formula  space group  system  theory  lattice constant a [Å]  lattice constant b [Å]  lattice constant c [Å]  density [g/cm³]  mean distance to the nearest neighbour [Å]  shortest distance from N to its first shell of neighbours [Å]
C9H9NO2  P-1  -1.2% biaxial strain in the (001) plane  HSE06+D3  7.208  8.025  8.289  1.451  1.132  1.011